Computed values

According to r2SCAN, Fe4NiInGa (Cm) has a magnetic moment per atom of 1.49 μB/atom. At the LDA level, a phosphorus-for-tellurium substitution (site 1 of 6) in a sheet of Sc2BiSbTe6 (substituted fraction x = 1/12) (remark: doubtful: the moment doesn't fit the electron count, so bands are partly filled on this k-mesh) shows a net spin magnetization integrated over the cell of 0.778 μB and a highest spin magnetic moment among all atomic sites of 0.167 μB. According to PBEsol, Co4PdPt2Mn2 (C2/m) has a magnetic moment per atom of 1.55 μB/atom. At the PET-OMat-S (machine-learned potential) level, neutral yttrium on the aluminum site in Y3CuGa2Al3 (P31m) (27-atom cell, chemical potentials of the pure elements) shows a ΔE_f of 1.64 eV. At the r2SCAN level, a lutetium-for-yttrium substitution (12-fold site) in Y8Te (P-62m) (substituted fraction x = 1/24) shows an energy of substitution of 0.13 eV. At the r2SCAN level, the (110) surface of Co2ZnGe (P4/mmm) (10.0 Å film) shows a surface formation energy of 1.41 J m⁻². According to PBEsol+SOC, the (11-20) surface of Co4PdNi (P-6m2) (3.8 Å film) has a magnetic moment per atom of 1.42 μB/atom. At the SCAN+rVV10 level, the (110) facet of Pb2HgO2Cl2 (C2/m) (slab thickness = 7.3 Å) shows a calculated band-gap energy of 3.21 eV. According to LDA, the (11-20) facet of Sr2PdCuAs2 (P-6m2) (slab thickness = 4.2 Å) (remark: doubtful) has a DOS within ~0.2 eV of E_F of 0.831 states/eV per atom. At the HSE06+D3 level, a sheet of InAt3 (C2/m) (N = 2 layers) shows a conduction band minimum below the vacuum level of 4.31 eV. At the r2SCAN level, a neutral silver-site vacancy in a sheet of Ag2RuBr6 (36-atom cell, chemical potentials of the pure elements) shows a ΔE_f of 0.74 eV. According to PBEsol, the (100) surface of VNbO4 (P-421m) (7.0 Å film) has a work function of 5.24 eV. At the HSE06 level, ThSiSe (I4/mmm) (remark: doubtful) shows a DOS within ~0.4 eV of E_F of 0.114 states/eV per atom. According to LDA, Zr6IrSb2 (P31m) has a DOS within ~0.4 eV of E_F of 0.844 states/eV per atom. At the HSE06 level, the (110) surface of HfZr4N (P-1) (7.4 Å film) (remark: doubtful: it includes the strain energy of another functional's geometry) shows a surface formation energy of 1.95 J m⁻². At the BEEF-vdW level, a neutral fluorine-site vacancy (next to 2 Ag) in AgBi2F8 (C2/m) (simulation box of 33 atoms) shows a DOS within ~0.4 eV of E_F of 0.180 states/eV per atom. According to r2SCAN+D3(BJ), a neutral oxygen-site vacancy (next to 3 Al) in CdAl2SnO6 (P-3m1) (30-atom cell, chemical potentials of the pure elements) has a ΔE_f of 7.02 eV. According to HISS, NiAgCu2 (R3m) has a calculated band-gap energy of 0.00 eV. At the r2SCAN+SOC level, Y2Nb16C9 (C2/m) (middle pair) shows a DOS within ~0.4 eV of E_F of 0.559 states/eV per atom. According to r2SCAN+SOC, Ge substituting for C in Ti3AlC (Pm-3m) (1 in 8) has a DOS within ~0.4 eV of E_F of 0.710 states/eV per atom. When ZnSe (F-43m) is measured, the bulk modulus is 62.5 GPa. According to HISS, ZnSe (zinc selenide) (Fm-3m) has a B_0 of 84 GPa. At the BEEF-vdW level, a palladium-for-tungsten substitution in hP12-tungsten diboride (25% Pd doping) shows a DOS within ~0.4 eV of E_F of 0.243 states/eV per atom. According to LDA, the (110) facet of ordered PbS0.5Se0.5 (I4_1/amd) (slab thickness = 8.5 Å) has a conduction band minimum below the vacuum level of 3.78 eV. At the HSE06 level, Y substituting for La in La2Zn4GaAl3 (C222) (1 in 6) shows a DOS within ~0.4 eV of E_F of 0.247 states/eV per atom. At the HSE06 level, the (010) facet of HfAu5 (Cmmm) (slab thickness = 12.0 Å) shows a work function of 4.98 eV. At the PBEsol level, the (100) facet of Pd7ZnSb2As2 (I4/mmm) (slab thickness = 8.0 Å) shows a work function of 4.60 eV. According to r2SCAN+SOC, a neutral native indium interstitial in ordered In0.75Ga0.25P (I-42m) (32-atom cell, chemical potentials of the pure elements) (remark: doubtful: it includes the strain energy of another functional's geometry) has a ΔE_f of 3.88 eV. At the vdW-DF-cx level, the neutral nitrogen interstitial in Ti5GeSi2 (Fmmm) (simulation box of 32 atoms) shows a DOS within ~0.4 eV of E_F of 0.928 states/eV per atom. At the MS2 level, the (10-11) facet of KNbO3 (potassium niobate) (R-3) (slab thickness = 9.1 Å) shows an ionization potential (IP) of 5.93 eV. According to r2SCAN, neutral manganese on the nickel site (next to 4 Fe, 4 Mn, 2 Ni and 2 Pd) in Mn2Fe4PdNi5 (P2/m) (simulation box of 24 atoms) (remark: doubtful: it relaxed to a cell whose proportions differ from the given one's by over 8%) has a DOS within ~0.4 eV of E_F of 0.628 states/eV per atom, a spin polarization near the Fermi level of -54.17 %, a net spin magnetization integrated over the cell of 50.67 μB and a highest spin magnetic moment among all atomic sites of 3.772 μB. According to optPBE-vdW, Sn substituting for Al (next to 9 Al and 3 Cr) in Cr5Al8 (R3m) (1 in 16) (remark: doubtful: it includes the strain energy of another functional's geometry) has an energy of substitution of 2.05 eV. According to PBEsol, the (010) facet of Na2Li2NpO5 (Cm) (slab thickness = 9.0 Å) has a conduction band minimum below the vacuum level of 2.38 eV.